Computed values

DFT-r2SCAN gives a free-standing 2D crystal of Janus PtSSe (4 layers) (remark: doubtful) a work function of 5.80 eV.
DFT-PBEsol gives a (110) film of LaCu2In (about 7 Å thick, with Au for the outermost In) a work function of 3.11 eV.
r2SCAN+rVV10 predicts that the Heusler AuAgZn2(110) surface (8.8 Å film) has a work function of 4.83 eV.
DFT-PBE predicts that a neutral S-on-Se antisite (SSe) in a sheet of NbSSe (36-atom cell) (remark: doubtful) has a work function of 5.67 eV.
PBE+D3 predicts that the KSb(010) surface (P21/c) (14.2 Å film) has a work function of 3.13 eV.
BLYP predicts that the Ni4GeSi(010) surface (Pmn21) (15.0 Å film) has a work function of 4.11 eV.
DFT-PBE gives the Ti3CN2(10-10) surface (P-3m1) (10.5 Å film) a work function of 3.86 eV.
DFT-PBEsol gives the Cr2C(10-10) surface (P-3m1) (9.7 Å film) (remark: doubtful) a work function of 3.71 eV.
DFT (LDA) gives the Nb2RuPt(110) surface (P4/mmm) (6.0 Å film) a work function of 4.49 eV.
DFT-PBE gives the AuPt(110) surface (P4/mmm) (7.9 Å film) a work function of 5.59 eV.
DFT (LDA) predicts that an In-on-Si substitution (InSi) in a sheet of SiTe2 (25% In) (remark: doubtful) has a work function of 5.03 eV.
PW91 predicts that a free-standing 2D crystal of Y2BNBr2 (remark: doubtful) has a work function of 4.75 eV.
r2SCAN+rVV10 gives the RuNiGe2(100) surface (P21) (9.5 Å film) a work function of 4.50 eV.
DFT (LDA) gives the K(001) surface (Im-3m) (10.4 Å film) a work function of 1.14 eV. Measurements on K (Im-3m) find a work function of 2.2 eV (value at 0 K).
DFT (LDA) predicts that the (001) surface of MnP-type NiSi (Pnma) (8.4 Å film) has a work function of 4.55 eV. In experiments on NiSi (Pnma), the work function is 4.82 eV.
DFT (LDA) predicts that the (0001) surface of trigonal Te (P3121) (9.9 Å film) has a work function of 4.85 eV. Measurements on Te (P3121) find a work function of 4.7 eV (polycrystal, preferred literature value).
DFT-PBE gives the FePtNi2(11-20) surface (P-6m2) (3.9 Å film) a work function of 4.71 eV.
DFT-PBE gives the NiAgCu2Al2(110) surface (P4mm) (4.3 Å film) a work function of 4.63 eV.
DFT-PBE gives a (11-20) surface slab of MoP (about 10 Å thick, with Sb for the outermost P) a work function of 4.62 eV.
DFT-PBEsol gives the La2PtAu(010) surface (Amm2) (7.9 Å film) a work function of 3.02 eV.
DFT-PBEsol predicts that the Nb5V2(100) surface (C2/m) (4.6 Å film) has a work function of 3.86 eV.
revPBE+D3 predicts that a free-standing 2D crystal of SnGeS2Te2 (remark: doubtful) has a work function of 5.03 eV.
DFT-PBEsol gives the CoNiCu(100) surface (I4mm) (4.9 Å film) a work function of 4.49 eV.
DFT-PBEsol predicts that the PtPdSe4(010) surface (P21/c) (5.8 Å film) has a work function of 4.99 eV.
DFT (LDA) gives the Si5CGe4(11-20) surface (R3m) (5.6 Å film) a work function of 4.80 eV.
r2SCAN+D3(BJ)-ATM gives the (100) surface of K5Ba2Sb3 (I4/mmm) (8.7 Å film) a work function of 2.43 eV.
DFT-PBEsol predicts that the (111) surface of L12 TiZn3 (Pm-3m) (11.1 Å film) has a work function of 3.93 eV.
DFT-PBEsol gives the WGeSi(100) surface (Cmmm) (9.3 Å film) a work function of 4.53 eV.
RPBE+D3 predicts that the Lu2Al2GeSi(100) surface (Imm2) (7.9 Å film) has a work function of 3.53 eV.
DFT-PBEsol predicts that the GeSiC(010) surface (Imm2) (6.9 Å film) has a work function of 4.72 eV.
DFT (LDA) gives a free-standing 2D crystal of ZnSiCS (R3m) (2 layers) (remark: doubtful) a work function of 4.36 eV.
DFT-r2SCAN gives the NbSn2(010) surface (Fddd) (9.8 Å film) a work function of 3.94 eV.